| formula | space group | functional | Poisson's ratio (Voigt–Reuss–Hill average) | speed of sound (longitudinal, polycrystalline) [km/s] | vt (polycrystal) [km/s] | elastic-constant Debye temperature TD [K] | experiment |
|---|---|---|---|---|---|---|---|
| rock-salt ScN | Fm-3m | DFT (PBEsol) | 0.188 | 10.03 | 6.220 | 913.1 | Debye temperature 721 K |